Simulation summary

Compound & Space group & System & Functional & Lowest zone-center optical phonon frequency (negative if imaginary) [cm⁻¹] \\
\hline
BaPtSi3 & I4mm & -1.5% uniaxial strain along [001] & r²SCAN & 118.8 \\
ordered HgS$_{0.6}$Te$_{0.4}$ & I-4m2 & - & PET-OMat-S (machine-learned potential) & 16.44 \\